First-principles data

We ran HSE06 on the (La_Al–La_Al) defect complex in corundum (alumina) (charge -1, spin 1/2, about C1 symmetry, nucleus: La with 9 O at 2.17 to 3.02 Å, part of the defect, 3.29 Å from the atom with the most spin) (remark: hardly checked against measurements for such a metal; the orbital term is left out, and may be large; the isotropic part lacks core polarization) and found that its smallest-magnitude principal value of the ¹³⁹La hyperfine tensor is 184 MHz, its ¹³⁹La A-tensor principal component (intermediate in magnitude) is 199 MHz and its largest-magnitude principal value of the HFC tensor A(¹³⁹La) is 291 MHz.
When interstitial H near the interface of HfO2 on GaAs(110) (1.7 Å into the amorphous HfO2 from interface 2, the lower (110) face of GaAs against HfO2, bonded to 1 O at charge +1, bonded to 1 Ga + 1 Hf at charge -1) is calculated with TASK (remark: one site in one model; its depth differs with its charge; the same calculation in HSE06 missed its lab check), the ε(+1/-1) − E_VBM, GaAs is 0.68 eV.
We ran transition-state theory with Eckart tunneling on PBE0-D3(BJ)//ωB97X-D3(BJ) on the protonolysis reaction Al(CH₃)₂Cl(g) + PH₃(g) → Al(CH₃)(PH₂)Cl(g) + CH₄(g) (remark: the same calculation in ωB97M-V missed its lab check on rates) and found that its log₁₀ of the rate coefficient in cm³ molecule⁻¹ s⁻¹ at 100 °C in the high-pressure limit is -24.1, its log₁₀ of the rate coefficient in cm³ molecule⁻¹ s⁻¹ at 200 °C in the high-pressure limit is -21.9, its log₁₀ of the rate coefficient in cm³ molecule⁻¹ s⁻¹ at 300 °C in the high-pressure limit is -20.4 and its log₁₀ of the rate coefficient in cm³ molecule⁻¹ s⁻¹ at 400 °C in the high-pressure limit is -19.3.
We ran binary-encounter-Bethe (BEB) theory on G0W0 levels//ωB97X-D3(BJ) on gaseous Si(NMe2)4 (name: tetrakis(dimethylamino)silane) (remark: not checked against measurements) and found that its total electron impact ionisation cross-section at 50 eV is 36.3 Å², its total electron impact ionisation cross-section at 70 eV is 38.3 Å², its total electron impact ionisation cross-section at 100 eV is 37.1 Å², its total electron impact ionisation cross-section at 200 eV is 29.2 Å², its total electron impact ionisation cross-section at 500 eV is 17.0 Å² and its total electron impact ionisation cross-section at 1000 eV is 10.3 Å².
We ran r2SCAN on r2SCAN+rVV10 geometries on intact adsorbed SiH(NMe2)3 on bare β-Si3N4(0001) (coverage 0.67 per nm²) (remark: the surface is metastable, as it has a lower form; at best metastable, as a reacted form is lower) and found that its ΔVL on adsorption with respect to the adsorbate-free substrate is -1.55 eV.
When the ligand transfer F* + SiCl4 → Cl* + SiFCl3, which hands Cl to a top Ga atom (originally bonded to 5 F) on GaF₃ in amorphous form (1.39 nm² cell) is calculated with r2SCAN+rVV10 (remark: not checked against measurements; one site of one small amorphous model), the energy of adsorption before the reaction step (negative if bound) is -0.52 eV, the ΔE_rxn (separated reactants → separated products) is -0.90 eV, the energy of reaction from the isolated reactants to the adsorbed products, without desorption is -1.34 eV and the desorption energy (E_des) of the gas-phase product is 0.44 eV.
When Mn dissolved in tungsten (Pm3̄n) is calculated with optB86b-vdW on r2SCAN geometries (remark: the same calculation in r2SCAN missed its lab check on differences between solutes), the activation energy for vacancy-mediated diffusion at equilibrium, referenced to the most stable site is 6.29 eV.
We ran HSE06 ΔSCF on an O atom (bonded to 4 Al at 1.84 to 2.20 Å; 4.3 Å from the defect's centre; 3.1 Å into the amorphous Al2O3 from the interface at the Si face (0001) of 4H-SiC) at an O vacancy (charge +2; 5.3 Å into the amorphous Al2O3 from the interface at the C face (000-1) of 4H-SiC) in a stack of Al2O3 on 4H-SiC(0001) (remark: atoms' shifts narrowly missed their lab check; one small model of the interface; includes a wider rearrangement of the stack; not converged with the cell's size) and found that its ΔE_B(O 1s) relative to the same atom in the defect-free system is 1.60 eV.